Calculated properties

Formula & Space group & Functional & Bulk modulus [GPa] \\
\hline
monoclinic CuSbS3 & P21/c & r2SCAN+rVV10 & 32 \\
orthorhombic ThHf2N4 & Cmcm & r2SCAN+rVV10 & 227 \\
orthorhombic SrAg2SnS4 & I222 & r2SCAN & 42 \\
hexagonal Ba3(BO3)As & P63/mmc & r2SCAN & 49 \\
monoclinic Sr3Al2As4 & C2/c & r2SCAN & 49 \\
monoclinic ZrHSe & Cm & r2SCAN+rVV10 & 111 \\
orthorhombic CsCuScS3 & Cmcm & r2SCAN+rVV10 & 37 \\
tetragonal Cd2GeSiAs4 & I-4 & r2SCAN & 65 \\